Task: estimate the DFT-PBEsol result for Cd3Ca (space group Pm-3m) (on the lattice of CaIn3).
Answer: calculated energy band gap 0.00 eV

Q: What does PBEsol+D3(BJ) give for Ga4TeS3H4 (space group P1) (remark: doubtful: it relaxed to a cell whose proportions differ from the given one's by over 8%)?
A: The orientationally averaged effective hole mass (harmonic average) is 0.308 mₑ and the E_mix (ref. GaSH and GaTeH, both P1) is 18.48 meV atom⁻¹.